We ran PBEsol on a neutral Al-on-As antisite defect (site 1 of 2) in In₂Al₃As₄Sb (I4̄m2) (30-atom simulation cell, with respect to the elemental phases) and found that its ΔE_f is 2.8 eV.
We ran r2SCAN on a neutral missing La atom (site 4 of 5) in MgLa₁₂Al₃ (P4/mmm) (32-atom simulation cell, with respect to the elemental phases) and found that its ΔE_f is 1.3 eV.
When a neutral Si-on-vanadium antisite defect (site 1 of 5) in V₁₂NiSi₃ (Pmmm) (32-atom simulation cell, with respect to the elemental phases) is calculated with r2SCAN, the ΔE_f is -0.6 eV.
We ran MACE-MPA-0 (machine-learned potential) on a neutral Au-on-Ag antisite defect in MnAu₉Ag₂ (P4/mmm) (24-atom simulation cell, with respect to the elemental phases) (remark: not the ground state) and found that its ΔE_f is 0.1 eV.
We ran r2SCAN on a neutral Rb-on-Tl antisite defect (site 1 of 2) in RbScTl₂I₆ (R3) (30-atom simulation cell, with respect to the elemental phases) and found that its ΔE_f is -2.0 eV.
We ran HSE06 on a neutral missing Ru atom (14-fold site) in Hf₃Ru₄Al (R3̄m) (32-atom simulation cell, with respect to the elemental phases) (remark: doubtful: it includes the strain energy of another functional's geometry) and found that its ΔE_f is 3.3 eV.
We ran HSE06 on a neutral missing O atom in K₂MgC₂O₆ (R3̄m) (33-atom simulation cell, with respect to the elemental phases) (remark: doubtful: it includes the strain energy of another functional's geometry) and found that its ΔE_f is 5.0 eV.
When a neutral missing Ti atom in Cr₂TiHf₂N₅ (R3̄m) (40-atom simulation cell, with respect to the elemental phases) is calculated with PBEsol, the ΔE_f is 3.3 eV.
We ran PBEsol on a neutral As-on-Sb antisite defect (site 2 of 4) in Ga₇BAs₄Sb₄ (P1) (32-atom simulation cell, with respect to the elemental phases) and found that its ΔE_f is -0.3 eV.
When a neutral missing As atom (site 3 of 3) in La₂AgCu₃As₄ (P4̄m2) (30-atom simulation cell, with respect to the elemental phases) is calculated with PBEsol, the ΔE_f is 2.1 eV.
When a neutral interstitial Li atom in MoTiTe₄ (P6̄m2) (24-atom simulation cell, with respect to the elemental phases) is calculated with MACE-MPA-0 (machine-learned potential) (remark: doubtful: it includes the strain energy of another functional's geometry), the ΔE_f is -0.8 eV.
When a neutral interstitial Cu atom in Ag₂AuGaF₆ (C2/m) (30-atom simulation cell, with respect to the elemental phases) is calculated with r2SCAN, the ΔE_f is 1.1 eV.
We ran r2SCAN on a neutral interstitial N atom in CeFe₄As₁₂ (Im3̄) (34-atom simulation cell, with respect to the elemental phases) and found that its ΔE_f is 2.3 eV.
We ran r2SCAN on a neutral Ta-on-W antisite defect (site 1 of 4) in Ta₂W₄Mo (Cm) (28-atom simulation cell, with respect to the elemental phases) and found that its ΔE_f is -0.1 eV.
When a neutral interstitial B atom in La₂Zn₄Ga₃Sn (P4̄m2) (30-atom simulation cell, with respect to the elemental phases) is calculated with vdW-DF2 (remark: doubtful: it includes the strain energy of another functional's geometry), the ΔE_f is 3.0 eV.
We ran optB88-vdW on a neutral missing Hg atom (site 2 of 3) in Hg₃Zn₃SeTe₅ (Pm) (24-atom simulation cell, with respect to the elemental phases) (remark: doubtful: it includes the strain energy of another functional's geometry) and found that its ΔE_f is 0.7 eV.
We ran HSE06 on a neutral missing Cl atom in matlockite-type calcium hydride chloride (48-atom simulation cell, with respect to the elemental phases) (remark: doubtful: it includes the strain energy of another functional's geometry) and found that its ΔE_f is 4.4 eV.
We ran AM05 on a neutral missing Hf atom (site 2 of 2) in ordered Hf₀.₇₅Zr₀.₂₅N (P6̄m2) (32-atom simulation cell, with respect to the elemental phases) (remark: doubtful: it includes the strain energy of another functional's geometry) and found that its ΔE_f is 4.4 eV.
We ran r2SCAN on a neutral interstitial H atom in RhCo₂Pt (P4/mmm) (32-atom simulation cell, with respect to the elemental phases) and found that its ΔE_f is 0.4 eV.
When a neutral missing P atom (site 2 of 5) in AlB₅P₅As (Pm) (24-atom simulation cell, with respect to the elemental phases) is calculated with HSE06 (remark: doubtful: it includes the strain energy of another functional's geometry), the ΔE_f is 5.1 eV.
When a neutral missing Mg atom (site 3 of 3) in Mg₃InAlO₆ (R3m) (33-atom simulation cell, with respect to the elemental phases) is calculated with WC (remark: doubtful: it includes the strain energy of another functional's geometry), the ΔE_f is 9.2 eV.
We ran PBEsol on a neutral missing Si atom (14-fold site) in TiTaNi₂Si₂ (Amm2) (24-atom simulation cell, with respect to the elemental phases) and found that its ΔE_f is 2.2 eV.
We ran r2SCAN on a neutral native As interstitial in In₂Ga₂AsSb₃ (Pm) (32-atom simulation cell, with respect to the elemental phases) and found that its ΔE_f is 1.4 eV.
We ran SCAN+rVV10 on a neutral Se-on-Sn antisite defect (site 2 of 2) in TaTi₂Sn₂Se₁₀ (P3m1) (45-atom simulation cell, with respect to the elemental phases) (remark: doubtful: it includes the strain energy of another functional's geometry) and found that its ΔE_f is 1.4 eV.
We ran r2SCAN+D4+SOC on a neutral native Cu interstitial in copper indium ditelluride (CuInTe₂) (Pmn2₁) (32-atom simulation cell, with respect to the elemental phases) (remark: doubtful: it includes the strain energy of another functional's geometry) and found that its ΔE_f is 1.1 eV.
We ran TM on a neutral Sc-on-Hf antisite defect in MgSc₂Hf (R3̄m) (36-atom simulation cell, with respect to the elemental phases) (remark: doubtful: it includes the strain energy of another functional's geometry) and found that its ΔE_f is 0.0 eV.
We ran OFR2 on a neutral Hg-on-S antisite (site 3 of 3) in HgZn3S3Se (R3m) (32-atom cell, from the pure elements) (remark: doubtful: it includes the strain energy of another functional's geometry) and found that its ΔE_f is 2.7 eV.
We ran PET-OMat-S (machine-learned potential) on a neutral interstitial H atom in Ga₂AlN₃ (C222₁) (48-atom simulation cell, with respect to the elemental phases) and found that its ΔE_f is 1.3 eV.
We ran HSE06 on a neutral missing Nb atom (site 3 of 3) in TiNb₅C₃ (R3) (36-atom simulation cell, with respect to the elemental phases) (remark: doubtful: it includes the strain energy of another functional's geometry) and found that its ΔE_f is 5.7 eV.
When a neutral missing As atom (site 2 of 3) in ordered In₀.₂Ga₀.₈As (I4̄m2) (30-atom simulation cell, with respect to the elemental phases) is calculated with AM05 (remark: doubtful: it includes the strain energy of another functional's geometry), the ΔE_f is 3.1 eV.
We ran r2SCAN on a neutral missing Ir atom in Y₂VIr₃ (R3̄m) (24-atom simulation cell, with respect to the elemental phases) and found that its ΔE_f is 3.4 eV.
When a neutral Sn vacancy (next to 1 Ge, 1 Si and 2 Sn) in Sn3Ge2Si7 (Cm) (36-atom cell, from the pure elements) is calculated with r2SCAN, the ΔE_f is 1.1 eV.